ZnHg3S3Te (Pmn21); PBEsol; polycrystalline shear modulus in the Voigt-Reuss-Hill approximation 17.44 GPa; Young's modulus E in the Hill approximation 47.48 GPa; isotropic Poisson ratio (VRH) 0.361; longitudinal sound speed in the polycrystalline material 3.341 km s⁻¹; S-wave velocity of the polycrystalline material 1.556 km s⁻¹; elastic Debye temperature θD 176.8 K
monoclinic PtPdTe4 (P21/c, monoclinic); rVV10; polycrystalline shear modulus in the Voigt-Reuss-Hill approximation 25.06 GPa; Young's modulus E in the Hill approximation 67.91 GPa; isotropic Poisson ratio (VRH) 0.355
rhombohedral RbK2Ag3Sb2 (R-3m, rhombohedral); PET-MAD-S 1.6 (machine-learned potential); polycrystalline shear modulus in the Voigt-Reuss-Hill approximation 10.15 GPa; Young's modulus E in the Hill approximation 26.03 GPa; elastic stiffness constant C11 32.09 GPa; elastic stiffness constant C12 11.69 GPa; elastic stiffness constant C13 13.45 GPa; elastic stiffness constant C33 38.78 GPa
tetragonal YScGa2O4Se2 (I4mm, tetragonal); SevenNet-0 (machine-learned potential); polycrystalline shear modulus in the Voigt-Reuss-Hill approximation 32.38 GPa; Young's modulus E in the Hill approximation 86.46 GPa; maximum phonon frequency at Γ (simulation cell) 569.9 cm⁻¹; excess enthalpy over a mechanical mixture of P4mm YGaO2Se and P4mm ScGaO2Se -3.687 meV atom⁻¹; isotropic Poisson ratio (VRH) 0.335; longitudinal sound speed in the polycrystalline material 5.135 km s⁻¹